Task: estimate the ωB97M-V/SMD//B3LYP-D4 with no outer waters result for [GeCl<sub>4</sub>(OH)<sub>2</sub>]²⁻(aq) (octahedral coordination, spin singlet).
Answer: Ge–Cl Wiberg bond index (min) 0.49, max. WBI(Ge–Cl) 0.60 and Ge–hydroxido Wiberg BO 0.66

Task: estimate the LAK on r2SCAN geometries result for an O atom (bonded to 1 In, 1 Ga and 1 Zn; 2.84 Å from the defect) at an O vacancy holding two H (charge 0; as two H on metals; the missing O was bonded to 3 In; nearest metals In at 2.1 Å, In at 2.1 Å, In at 2.1 Å, Ga at 3.2 Å and Zn at 3.7 Å) in amorphous indium gallium zinc oxide with an atomic ratio of In:Ga:Zn = 1:2:1 (remark: such values missed their lab check; a learned potential made the glass).
Answer: ¹⁷O NMR quadrupolar coupling parameter C_Q 3.93 MHz

Q: What does CCSD(T)//ωB97X-D3(BJ) give for the gas-phase reaction MoCl5 + Si(OCH3)(OSiH3)3 → Mo(CH3O)Cl4 + SiCl(OSiH3)3 (second reactant: a molecular model of a methoxy group; surface modeled: silica) (remark: not checked against measurements)?
A: The enthalpy change of the reaction at 298 K is -23.4 kJ mol⁻¹.

Q: What does DFT (r2SCAN) give for an isolated [111] nanowire with a diameter of 1.56 nm, made of IrAl (Pm-3m) (74 atoms/cell, cell formula Al<sub>37</sub>Ir<sub>37</sub>, 300 K, I ∥ wire axis) (remark: not checked against measurements; the k-mesh may miscount a channel)?
A: The Sharvin conductance at a Fermi-level offset of -0.2 eV is 7.85 G₀, the Sharvin conductance at a Fermi-level offset of -0.1 eV is 10.5 G₀, the Sharvin conductance at a Fermi-level offset of +0.1 eV is 8.55 G₀ and the Sharvin conductance at a Fermi-level offset of +0.2 eV is 7.90 G₀.

Q: What does LAK + Boltzmann transport with a constant relaxation time give for ScNiSn (P-62m) (r²SCAN geometry) (remark: the same calculation in r2SCAN missed its lab check on Hall coefficients for a constant mean free path; so anisotropic that a polycrystal's value can lie far from the mean; numerically unsure, as it hardly conducts in one direction)?
A: The initial slope dρ_H/dB of the ordinary Hall resistivity for B ∥ a at 295 K (negative if electron-like) is 3.67 ×10⁻¹⁰ m³/C, the ordinary Hall resistivity per unit field ρ<sub>H</sub>/B at 295 K for weak B along c (negative for electron-like conduction) is 14.7 ×10⁻¹⁰ m³/C and the ordinary Hall coefficient R<sub>0</sub> in the weak-field limit at 295 K, averaged over directions (negative for electron-like carriers) is 7.34 ×10⁻¹⁰ m³/C.

Task: estimate the PBE0-D3(BJ) result for the gas-phase reaction HfCl3(OtBu) → HfCl3 + OtBu.
Answer: d(Hf-O) to the leaving ligand in the reactant 1.855 Å, summed Wiberg-Mayer bond order to the departing ligand 1.19, relaxed force constant (1/compliance constant) of the scissile bond 505 N/m, q<sub>Bader</sub>(leaving ligand) in the reactant -0.55 e and electronic dissociation energy to unrelaxed fragments 549 kJ mol⁻¹

Task: estimate the HISS + transition-state theory with r2SCAN prefactors result for vacant O site in amorphous In–Ga–Zn oxide (In:Ga:Zn = 1:4:1) (model 7 (174 atoms/cell)) (remark: a learned potential made the glass; not checked against measurements).
Answer: base-10 logarithm of the defect diffusivity in cm²/s at 100 °C, Fermi energy at the conduction band edge, with trapping at charge 0 -35.7, base-10 logarithm of the defect diffusivity in cm²/s at 200 °C, Fermi energy at the conduction band edge, with trapping at charge 0 -28.7, base-10 logarithm of the defect diffusivity in cm²/s at 300 °C, Fermi energy at the conduction band edge, with trapping at charge 0 -24.0 and base-10 logarithm of the defect diffusivity in cm²/s at 400 °C, Fermi energy at the conduction band edge, with trapping at charge 0 -20.8

Task: estimate the hybrid DFT (HSE06) result for a H interstitial defect paired with Ag at a substitutional site in diamond cubic Si (charge +1, spin 1/2, about C1 symmetry, nucleus: Si with 4 Si at 2.36 to 2.37 Å, 3.76 Å from the atom with the most spin) (remark: the isotropic part lacks core polarization).
Answer: Si-29 contact hyperfine constant -18.7 MHz and b(²⁹Si) (A∥ = a + 2b) -4.63 MHz